First-principles data

[r2SCAN+rVV10] tetragonal Ba2RuRhSi2 [P-4m2, no. 115]: interband ε2 (3 eV) = 8.5, interband ε2 (5 eV) = 4.5
[r2SCAN+U] rhombohedral GaVF6 [R-3, no. 148]: magnetisation = 0.24 T
[DFT (r2SCAN)] monoclinic Y4Al2P [C2/m, no. 12]: electrons per atom (filled shells, Y 4d) = 2.0, band centre from the Fermi level (filled shells, Y 4d) = -1.76 eV, electrons per atom (filled shells, Al 3p) = 2.5, band centre from the Fermi level (filled shells, Al 3p) = -1.58 eV, electrons per atom (filled shells, P 3p) = 3.9, band centre from the Fermi level (filled shells, P 3p) = -3.17 eV
[DFT (r2SCAN)] Sc2ZrInO [P4/mmm]: mean interband ε2 from 800 to 2500 nm = 23
[DFT (r2SCAN)] orthorhombic La3In5 [Cmcm, no. 63]: mean Bader basin volume (La) = 25.8 Å³, mean Bader basin volume (In) = 31.9 Å³
[DFT (r2SCAN)] orthorhombic RhZn5 [Immm, no. 71]: permittivity at 633 nm (ε1) = 7.3, permittivity at 633 nm (ε2) = 16
[r2SCAN+rVV10] monoclinic BiInBr6 [C2, no. 5]: field gradient Vzz (Bi) = 2.31 ×10²¹ V/m², field gradient's asymmetry (Bi) = 0.41, quadrupole coupling size (Bi) = 23.6 MHz, highest NQR line (Bi) = 3.87 MHz, field gradient Vzz (In) = -0.78 ×10²¹ V/m², field gradient's asymmetry (In) = 0.37
[r2SCAN+U] Co2ScSbO6 [R3]: bulk modulus = 188 GPa
[DFT (r2SCAN)] Y2SiO5 [P21/c]: field gradient Vzz (Si) = 2.80 ×10²¹ V/m², field gradient's asymmetry (Si) = 0.86
[DFT (r2SCAN)] tetragonal MgMnPd6 [P4/mmm, no. 123]: resistivity times mean free path along worst axis = 15.2 ×10⁻¹⁶ Ω m²
[DFT (r2SCAN)] tetragonal Ag2CuAsS4 [I-4, no. 82]: electron mass (in the ab plane) = 0.16 m_e, electron mass (along c) = 0.15 m_e
[DFT (r2SCAN)] orthorhombic SrYAgS3 [Cmcm, no. 63]: electron density of states mass = 0.83 m_e, effective density of conduction states at 300 K = 1.9e+19 per cm³, distance to the next conduction band = 0.21 eV, hole mass = 1.1 m_e, hole density of states mass = 1.5 m_e, effective density of valence states at 300 K = 4.8e+19 per cm³